Calculations on a Ge_B center in c-BAs (defect charge of +1) with HSE (remark: from a small supercell, whose images affect the defect strongly) yield a nearest-neighbor Ge–As distance (4 As atoms) of 2.31 Å and a force constant k of the Ge–As stretch (4 nearest As atoms) of 13.2 eV/Å².